BiSb3S4Se2 in Cm was studied in r2SCAN+D3(BJ), where its mean electron effective mass equals 0.25 m_e. Within PET-OMat-S (machine-learned potential), Ta2NbSi6 in C222 is found to have a shear modulus (Hill average) of 129.1 GPa, a Young's modulus (Hill average) of 312.0 GPa, a Poisson's ratio (Hill average) of 0.209, a longitudinal speed of sound in a polycrystal of 6.700 km/s, a transverse speed of sound in a polycrystal of 4.065 km/s and an elastic Debye temperature of 545.6 K.